First-principles data

crystal	symmetry	theory	electron band mass [m_0]
Na3Pr2YO6	C2/m	r2SCAN+rVV10	0.95